Calculated properties

At the LDA level, LiScPdNi in F-43m (on the lattice of MgScPdNi) shows a net spin moment of 0.00 μB per atom.

At the PBEsol level, FeMnBi₃Sb₃O₁₄ in R3̄m (remark: not the ground state) shows a net spin moment of 0.41 μB per atom.

At the PBEsol level, Al₃FeZr₂ in R3̄m (spins up-up-down-down) shows a net spin moment of 0.00 μB per atom.

According to r2SCAN+SOC, Cu₂RuV in P4/mmm has a net spin moment of 0.24 μB per atom.

At the PBEsol+SOC level, CoAg₂I₄ in P4̄2m (spins parallel) shows a net spin moment of 0.43 μB per atom.

At the HSE06 level, MnMgSi in P4/nmm (+2.4% uniaxial strain along [001]) shows a net spin moment of 1.08 μB per atom.

At the PBEsol level, MnZrGe in I4/mmm (+0.75% uniaxial strain along [001]) shows a net spin moment of 0.59 μB per atom.

At the LDA level, Ru₂ZrN in P4/nmm shows a net spin moment of 0.00 μB per atom.

According to PBEsol, Al₃Ru₂Mn in P4/mmm (on the lattice of MnFe2Al3) has a net spin moment of 0.33 μB per atom.

According to r2SCAN, ScCo₂O₆ in P3̄1m (on the lattice of Co2BiO6) has a net spin moment of 0.33 μB per atom.

According to WC, Pt₇Cr in I4/mmm (remark: doubtful) has a net spin moment of 0.32 μB per atom.

At the SCAN level, Al₅CuPtCo in P4mm shows a net spin moment of 0.10 μB per atom.

According to r2SCAN, CoLiAs₂O₇ in C2 has a net spin moment of 0.00 μB per atom.

At the r2SCAN level, NpAsTe in P4/nmm shows a net spin moment of 1.18 μB per atom.

At the r2SCAN level, PdNi6Co2In3 in P3m1 shows a net spin moment of 0.40 μB per atom.

According to r2SCAN, Ni₆CrSb in P4/mmm has a net spin moment of 0.35 μB per atom.

At the rVV10+SOC level, SiMnSe₄ in C2/m shows a net spin moment of 0.46 μB per atom.

At the r2SCAN level, Al₇Ni₂Co₃Pt₂ in P2/m (+4.5% shear strain between [010] and [100]) shows a net spin moment of 0.26 μB per atom.

According to PBEsol, Cu₄AgCo₃ in Cm (+3.38% shear strain between [100] and [010]) has a net spin moment of 0.60 μB per atom.

At the r2SCAN level, GaFeRbF₆ in P312 (+3.6% shear strain between [0001] and [1-100]) shows a net spin moment of 0.44 μB per atom.

At the rVV10 level, CuMoO4 in C2/c shows a net spin moment of 0.16 μB per atom.

According to PBEsol, NiK₂Cl₄ in I4/mmm has a net spin moment of 0.07 μB per atom.

According to PBEsol+SOC, CsCl-type CoSi in Pm-3m (+1% uniaxial strain along [111]) has a net spin moment of 0.24 μB per atom.

At the r2SCAN level, Mn₅TiGe₂ in P4̄m2 (at 12 GPa) (remark: doubtful) shows a net spin moment of 0.96 μB per atom.

According to BEEF-vdW, Mn₂Mo₃ in P4/mmm has a net spin moment of 0.39 μB per atom.

According to r2SCAN, Pt₆CrHf in P4/mmm has a net spin moment of 0.41 μB per atom.

At the vdW-DF-cx level, VCsAs₂O₇ in C2 (+4.5% biaxial strain in the (010) plane) shows a net spin moment of 0.18 μB per atom.

At the optB86b-vdW level, V₆ON₅ in I4/mmm (on the lattice of Nb6ON5) shows a net spin moment of 0.12 μB per atom.

At the HSE06 level, Ni₃Pd₂Fe₃Mn₂ in P4/mmm shows a net spin moment of 2.07 μB per atom.

At the HSEsol level, PtRhMnMg in F4̄3m shows a net spin moment of 1.20 μB per atom.

According to SCAN, In₂Mn in P4/mmm has a net spin moment of 1.10 μB per atom.

At the BEEF-vdW level, SrMn2Al9 in P6/mmm shows a net spin moment of 0.24 μB per atom.